Calculated properties

With DFT (PBEsol), we obtain for ordered HfTa0.5Nb0.5C2 (No. 74) (ordering with Imma symmetry, 62% of pairs unlike) a density of states within about 0.4 eV of the Fermi energy of 0.280 states/eV per atom and a relative energy E_rel (reference: P2/m ordering) of 11.50 meV/atom.
With GW (G₀W₀@PBE), we obtain for Cd2ZnSeTe2 (No. 156) ((0001) biaxial strain, ε = +1.5%) a computed E_gap of 1.04 eV.
Calculations on ordered Mg0.375Zn0.625O (No. 6) with DFT-LDA yield a hole effective mass (harmonic mean over directions) of 0.726 m₀.
With Stillinger-Weber (force field), we obtain for ordered Cd0.6Zn0.4S (No. 160) (+2% strain applied along the [11-20] axis) an atomic volume of 22.8 Å^3/atom.
Calculations on ordered ZnS0.5Se0.5 (No. 156) with DFT (PBEsol) yield an atomic volume of 20.8 Å^3/atom.
Calculations on MgMnTe2 (P-4m2) (-1.2% uniaxial strain along [001]) with r2SCANh yield a magnetization M of 0.00 μ_B/atom.
Calculations on Ga7P2As5 (No. 160) with PET-OMAD-S (machine-learned potential) yield an elastic stiffness c44 of 33.23 GPa, a polycrystalline Poisson's ratio ν (Hill average) of 0.260, a theoretical Vickers hardness (Hv, empirical model) of 5.810 GPa, a polycrystalline longitudinal sound velocity of 4.871 km/s, a transverse elastic wave velocity in the polycrystal of 2.774 km/s and a Debye temperature from elastic constants of 327.9 K.
With DFT (PBEsol), we obtain for defect chalcopyrite mercury gallium selenide (+1.5% strain applied along the [001] axis) (remark: without LO-TO splitting) a highest-frequency Γ mode without LO–TO splitting of 255 cm⁻¹.
With DFT (PBE), we obtain for ordered Ge0.5Si0.5O2 (No. 5) a CBM effective mass of 0.59 m₀.
With WC, we obtain for Mo7CrN8 (No. 156) ((0001) biaxial strain, ε∥ = +3.6%, ε⊥ = 0) (remark: doubtful: the average over energy may be far from the value at the Fermi level itself, and can even change the other way) a density of states within about 0.4 eV of the Fermi energy of 0.442 states/eV per atom.
Calculations on Si3GeSn2 (No. 44) ((001) biaxial strain, ε∥ = +2%, ε⊥ = 0) with MACE-MPA-0 (machine-learned potential) yield a total energy per atom referenced to zero strain of 7.507 meV/atom and a mean biaxial stress (tension positive) of 2.248 GPa.
Calculations on Pb2NbZrO6 (No. 225) with r2SCAN meta-GGA yield a density of 8.307 g/cm^3, an average nearest-neighbor distance of 2.199 angstrom, an a-axis lattice constant of 8.220 angstrom and a mean Nb-site bond distance (CN = 6) of 2.012 angstrom.